Computed values

| Crystal | Theory | Remark | Energy at the step's foot relative to the terrace [eV] |
|---|---|---|---|
| Cu/Cu(111), single adatom at a B-type step with alternating Cu and Zn edge atoms | r2SCAN+rVV10 | the added element's arrangement is assumed | -0.673 |
| single Ir adatom at an A-type step on Ir(111) with 50% Mg in the edge row, at every other site | DFT-PBEsol | the adatom is metastable, as it's lower once it enters or rearranges the surface; the added element's arrangement is assumed | -1.455 |
| single Rh adatom at an A-type step on Rh(111) with 50% Ti in the edge row, at every other site | r2SCAN+rVV10 | the slab's magnetism may be an artefact; the added element's arrangement is assumed | -1.345 |
| isolated Ru adatom at the A-type step (square microfacet) of Ru(0001), with every third edge site occupied by Al | r2SCAN+rVV10 | the slab's magnetism may be an artefact; the added element's arrangement is assumed | -1.202 |